When Si substituting for Al in Cu9GaAl2 [P4/mmm] (1 in 8) is calculated with DFT (r2SCAN), the electronic DOS in a window of about ±0.4 eV centered on the Fermi energy is 0.277 states/eV per atom. When a neutral H interstitial in Ca2Ir2GaSi [P4mm] (24-atom cell) is calculated with r2SCAN-L, the electronic DOS in a window of about ±0.4 eV centered on the Fermi energy is 0.350 states/eV per atom. We ran DFT (r2SCAN) on filled skutterudite CaFe4Sb12 and found that its electronic DOS in a window of about ±0.4 eV centered on the Fermi energy is 0.426 states/eV per atom, its spin polarisation in the vicinity of the Fermi level is -81.93 % and its maximum site-projected spin moment is 0.793 μB. We ran DFT (PBEsol) on an oxygen substitutional on nitrogen (ON) (site 1 of 7) in Hf3N7Ti4 [R3m, #160] (4.76% O) and found that its electronic DOS in a window of about ±0.4 eV centered on the Fermi energy is 0.379 states/eV per atom. When Re substituting for Cr in C15 NbCr2 [Fd-3m] (1 in 16) is calculated with hybrid DFT (HSE06), the electronic DOS in a window of about ±0.4 eV centered on the Fermi energy is 0.709 states/eV per atom. We ran HSE12s on Si substituting for Al in LaGaAl [P63/mmc] (1 in 8) and found that its electronic DOS in a window of about ±0.4 eV centered on the Fermi energy is 0.436 states/eV per atom. We ran HISS on AgCuMn4Pt2 [C222, #21] (remark: not the ground state) and found that its electronic DOS in a window of about ±0.4 eV centered on the Fermi energy is 0.237 states/eV per atom, its spin polarisation in the vicinity of the Fermi level is -3.26 %, its maximum site-projected spin moment is 4.528 μB and its formation energy referenced to the I-4m2 phases of Mn2PtCu and Mn2PtAg is 6.822 meV/atom. When Sr5In3 [Fmmm] is calculated with HISS, the electronic DOS in a window of about ±0.4 eV centered on the Fermi energy is 0.742 states/eV per atom. When a neutral cobalt vacancy (VCo) in CoRu5 [R32, #155] (24-atom cell) is calculated with hybrid DFT (HSE06), the electronic DOS in a window of about ±0.4 eV centered on the Fermi energy is 0.759 states/eV per atom. We ran hybrid DFT (HSE06) on Al10Cu4Ru [I4/mmm, #139] and found that its electronic DOS in a window of about ±0.4 eV centered on the Fermi energy is 0.303 states/eV per atom. We ran DFT (r2SCAN) on Fe substituting for Cr in CrGaAl2 [I4/mmm] (1 in 8) and found that its electronic DOS in a window of about ±0.4 eV centered on the Fermi energy is 0.257 states/eV per atom, its spin polarisation in the vicinity of the Fermi level is 1.46 %, its net spin magnetisation per cell is 0.112 μB and its maximum site-projected spin moment is 2.885 μB. We ran DFT (PBEsol) on AlSc2Zn [P4/mmm, #123] and found that its electronic DOS in a window of about ±0.4 eV centered on the Fermi energy is 0.633 states/eV per atom. We ran SG4 on AuPd5 [C2/m, #12] and found that its electronic DOS in a window of about ±0.4 eV centered on the Fermi energy is 1.618 states/eV per atom. When La2Au3AgSi4 [P-4m2] is calculated with SG4, the electronic DOS in a window of about ±0.4 eV centered on the Fermi energy is 0.327 states/eV per atom. We ran r2SCAN+SOC on a zinc substitutional on tin (ZnSn) in Sb2SnZr5 [C2/c, #15] (1 in 4) and found that its electronic DOS in a window of about ±0.4 eV centered on the Fermi energy is 0.686 states/eV per atom. We ran DFT-LDA on Ni substituting for Cr in W3Cr [Fm-3m] (1 in 8) and found that its electronic DOS in a window of about ±0.4 eV centered on the Fermi energy is 0.657 states/eV per atom. We ran MS-PBEl on a neutral Sn interstitial in Mg6Sn5Bi [C2/m] (24-atom cell) and found that its electronic DOS in a window of about ±0.4 eV centered on the Fermi energy is 0.395 states/eV per atom. We ran DFT-LDA on As3TeY4 [Pmmm, #47] and found that its electronic DOS in a window of about ±0.4 eV centered on the Fermi energy is 0.249 states/eV per atom. We ran DFT-LDA on Ag substituting for Rh in RhPtGe2 [Pmn21] (1 in 8) and found that its electronic DOS in a window of about ±0.4 eV centered on the Fermi energy is 0.285 states/eV per atom. We ran DFT (r2SCAN) on a hafnium substitutional on titanium (HfTi) in NTiZr3 [R-3m, #166] (1 in 7) and found that its electronic DOS in a window of about ±0.4 eV centered on the Fermi energy is 0.875 states/eV per atom. We ran r2SCAN+SOC on a neutral gold vacancy (VAu) in AuMg2Pt5 [Pbam, #55] (32-atom cell) and found that its electronic DOS in a window of about ±0.4 eV centered on the Fermi energy is 0.707 states/eV per atom. We ran DFT (PBEsol) on CoCu2Ni [P-6m2, #187] and found that its electronic DOS in a window of about ±0.4 eV centered on the Fermi energy is 1.057 states/eV per atom, its spin polarisation in the vicinity of the Fermi level is -37.80 % and its maximum site-projected spin moment is 1.615 μB. When a neutral niobium-on-rhodium antisite (NbRh) (site 4 of 4) in Nb2Rh9Sc [P4/mmm, #123] (48-atom cell) is calculated with DFT (r2SCAN), the electronic DOS in a window of about ±0.4 eV centered on the Fermi energy is 0.701 states/eV per atom. When a zirconium substitutional on hafnium (ZrHf) (site 2 of 3) in C2Hf3N5Ti4 [R3m, #160] (16.7% Zr) is calculated with DFT-LDA, the electronic DOS in a window of about ±0.4 eV centered on the Fermi energy is 0.338 states/eV per atom. When Al3GaLa [I4mm, #107] is calculated with HISS, the electronic DOS in a window of about ±0.4 eV centered on the Fermi energy is 0.387 states/eV per atom. When SSe7Sn3Ta [Pm, #6] is calculated with BEEF-vdW, the electronic DOS in a window of about ±0.4 eV centered on the Fermi energy is 0.213 states/eV per atom. We ran HISS on an aluminum substitutional on cobalt (AlCo) (5-fold site) in Co2Ge2Y [Cmme, #67] (1 in 12) and found that its electronic DOS in a window of about ±0.4 eV centered on the Fermi energy is 0.347 states/eV per atom. When a neutral tungsten vacancy (VW) (next to 4 Ge and 6 Si) in GeMo2Si7W2 [P4mm, #99] (48-atom cell) is calculated with optPBE-vdW, the electronic DOS in a window of about ±0.4 eV centered on the Fermi energy is 0.196 states/eV per atom. We ran SCAN+rVV10 on rock-salt CZr and found that its electronic DOS in a window of about ±0.4 eV centered on the Fermi energy is 0.138 states/eV per atom. When a bismuth substitutional on indium (BiIn) in L12 InNi3 (1 in 8) is calculated with DFT (PBEsol), the electronic DOS in a window of about ±0.4 eV centered on the Fermi energy is 1.130 states/eV per atom, the spin polarisation in the vicinity of the Fermi level is -21.44 %, the net spin magnetisation per cell is 4.232 μB and the maximum site-projected spin moment is 0.212 μB. When Nb2Cr3Al [R-3m] is calculated with hybrid DFT (HSE06), the electronic DOS in a window of about ±0.4 eV centered on the Fermi energy is 0.422 states/eV per atom. We ran DFT (r2SCAN) on NbMoSiGe3 [Amm2] and found that its electronic DOS in a window of about ±0.4 eV centered on the Fermi energy is 0.298 states/eV per atom.